{"formula": "bare Cu(111) versus methylated amorphous SiO2 (a model of SiOCH), with 2.8 Si-CH3 and 1.4 OH per nm²", "case": "initial uptake of bis(cyclopentadienyl)ruthenium after the inhibitor acetylacetone (enol) (100 Pa; a layer with a one-molecule gap in each cell wherever it stays), precursor at 10 Pa", "xc": "transition-state theory on r2SCAN+rVV10 (no better than guessing on published processes)", "remark": "this method missed its lab check on sticking probabilities; first steps on ideal surfaces, not a film's selectivity; one patch of a glass that a learned potential made; the slab may have a lower form; this approach missed its lab check on selectivity; uptake on Cu(111) is rough; uptake on SiOCH may be too low", "log10 of the uptake rate on Cu(111) over that on SiOCH (150 °C)": 16.9, "log10 of the uptake rate on Cu(111) over that on SiOCH (250 °C)": 12.9, "log10 of the uptake rate on Cu(111) over that on SiOCH (350 °C)": 10.2}